Simulation summary

RhInP (F-43m) / r2SCAN meta-GGA / total magnetic moment per atom: 0.0 μB per atom
Cu4S5 (I-42m) / r2SCAN+rVV10 / total magnetic moment per atom: 0.0 μB per atom
BaMoO2F (P4/mmm) / r2SCAN+U / total magnetic moment per atom: 0.0 μB per atom
Sr2VWO6 (Fm-3m) / r2SCAN meta-GGA / total magnetic moment per atom: 0.0 μB per atom
Ba2MnTaO6 (I4/mmm) / r2SCAN+U / total magnetic moment per atom: 0.0 μB per atom
TiVN2 (R-3m) / r2SCAN meta-GGA / total magnetic moment per atom: 0.0 μB per atom
WRe2B (Cmcm) / r2SCAN meta-GGA / total magnetic moment per atom: 0.0 μB per atom
K3NaGa4O8 (P21) / r2SCAN meta-GGA / total magnetic moment per atom: 0.0 μB per atom